| Formula | Space group | Case | Theory | Remark | Result | experimental value |
|---|---|---|---|---|---|---|
| monoclinic Cs₂PbHf₂O₆ | P2₁, no. 4 | - | DFT (r2SCAN) | with most of the surface rearranged | percentage of total facet area from the dominant form in the equilibrium morphology 31 % | - |
| monoclinic Na₂Mg₂NiGa₄Al₁₈Ti₂O₄₁ | C2/m, no. 12 | - | DFT (r2SCAN) | - | bulk modulus 165 GPa | - |
| orthorhombic TiRuO₄ | Cmmm, no. 65 | neutral vacant O site | DFT (r2SCAN) | - | net magnetic moment of the vacancy supercell relative to the pristine supercell 0.01 μB | - |
| cubic CeCu₃Al₄O₁₂ | Im3̄, no. 204 | (110) surface, slab: large | DFT (r2SCAN) | - | r2SCAN-calculated oxygen adsorption energy ΔE_O 2.54 eV; *OOH adsorption energy ΔE from r2SCAN 3.07 eV; E_ads(O) − E_ads(OOH) (r²SCAN) -0.53 eV | - |
| rhombohedral Pd₂Nb₅Mo₂N₆ | R3m, no. 160 | (0001) surface | DFT (r2SCAN) | on (0001), with the saddle 0.15 eV below the gas | E_a(H₂(g) dissociative adsorption, r2SCAN) 0 eV | - |
| orthorhombic Zn₂SiS₄ | Pnma, no. 62 | - | HSE06+D3 | - | net magnetization 0.00 μ_B/atom | - |
| MgTiO3 | Ibca | - | hybrid DFT (HSE06) | - | calculated bandgap 4.19 eV | MgTiO3 (geikielite, R-3): band gap = 3.7 eV |
| orthorhombic ScSbSe₃ | Fddd, no. 70 | (100) surface, slab: large | r²SCAN+rVV10 | - | adsorption energy of CO calculated with this run's functional -0.76 eV | - |
| triclinic NaH₂S₃ | P1, no. 1 | - | r²SCAN+rVV10 | - | bulk modulus 15 GPa | - |
| In3AlO6 | Pna21 | - | DFT (r2SCAN) | - | heat of formation -2.15 eV per atom | - |
| cubic RaBaAlNbO₆ | F4̄3m, no. 216 | - | hybrid DFT (HSE06) | - | calculated bandgap 4.50 eV | - |
| monoclinic Sr₂C₃ | C2/m, no. 12 | - | hybrid DFT (HSE06) | - | calculated lowest direct bandgap 1.21 eV; calculated band gap with SOC 1.21 eV | - |
| monoclinic Ag₂AlTe₃ | Cc, no. 9 | - | DFT (r2SCAN) | - | heat of formation -0.27 eV per atom | - |
| rhombohedral Li₇NbO₆ | R3, no. 146 | - | hybrid DFT (HSE06) | - | calculated lowest direct bandgap 5.61 eV; calculated band gap with SOC 5.36 eV | - |
| monoclinic SbO(SO₄)F | P2₁/c, no. 14 | - | G₀W₀@r²SCAN (with r²SCAN's spin-orbit coupling added) | - | smallest direct bandgap in single-shot GW (G₀W₀) with spin–orbit effects 4.85 eV; calculated G₀W₀+SOC gap difference E_g(direct) − E_g(fundamental) 0.01 eV | - |
| tetragonal strontium oxyorthosilicate | P4/ncc, no. 130 | - | PBEsol, at the ground state's structure | - | estimated depth of the Ce³⁺ 5d level below the conduction band edge 0.98 eV | - |